DFT results

When Ru diffusion along the fcc Ir Σ3[1-10](111) STGB is calculated with r2SCAN (remark: this method missed its lab check; not relaxed in its magnetic state), the E$_{seg}$ relative to the most stable bulk Ir site (negative = bound) is -0.03 eV.